First-principles data

Na2CdGeS4 (#31); TASK; theoretical electronic band gap: 3.3 eV
ordered Ta1.5Nb0.5O5 (#1), under uniaxial strain of +3% in the [100] direction, other dimensions fixed; HSE06; theoretical electronic band gap: 4.4 eV
InAl4As4Sb (#119), (001)-plane biaxial strain: +2.4%; TASK; theoretical electronic band gap: 1.9 eV
IrCuAl (Imma); PBEsol; volume per atom: 14 Å³/atom